DFT results

- wurtzite gallium nitride [P6_3mc], zinc-indium pair (Zn_{Ga}–In_{Ga}), charge 0, spin 1/2, about Cs symmetry, nucleus: Ga with 4 N at 1.94 to 1.96 Å, 1.94 Å from the atom with the most spin: r²SCAN on HSE06 geometries (remark: the isotropic part lacks core polarization; in a test radical the isotropic part was over 25% off the all-electron value) isotropic hyperfine parameter a(⁶⁹Ga) -55.3 MHz, Ga-69 dipolar hyperfine constant A_dip (A∥ = A_iso + 2A_dip) -1.14 MHz
- beta-Ga2O3 [C2/m], Hf on Ga's site next to Li on Ga's site, charge 0, spin 1/2, on the Ga site with 6 O at a mean 2.00 Å and the Ga site with 6 O at a mean 2.00 Å, about C1 symmetry, nucleus: Ga with 4 O at 1.81 to 1.90 Å, 1.9 Å from the atom with the most spin: PBEsol on HSE06 geometries (remark: the isotropic part lacks core polarization) isotropic hyperfine parameter a(⁶⁹Ga) -70.8 MHz, Ga-69 dipolar hyperfine constant A_dip (A∥ = A_iso + 2A_dip) 2.23 MHz